orthorhombic SnZrTe4 (Cmc21, #36)
functional: r2SCAN+rVV10
pressure derivative of the band gap: -81.6 meV/GPa
theoretical slope of E_g versus the natural logarithm of volume: 1.88 eV
theoretical dE_g^dir/d ln V: 2.59 eV
bulk modulus: 23.1 GPa